DFT results

Ni2GeO4 [Fd-3m], at 16 GPa
functional: DFT-r2SCAN
remark: without LO-TO splitting
top zone-centre optical mode: 810 cm⁻¹

Tl$_2$Al$_2$SSe$_3$ [P3m1, no. 156], -2% biaxial strain in the (0001) plane
functional: DFT-PBEsol
lowest zone-center optical phonon frequency (negative if imaginary): 30.76 cm⁻¹

Ca$_3$SSe$_2$ [Immm, no. 71]
functional: revM06
calculated electronic band gap: 4.6 eV

Ga$_2$IrSc [Cmcm, no. 63], +3% uniaxial strain along [010]
functional: r2SCAN+D3(BJ)-ATM
calculated electronic band gap: 0.0 eV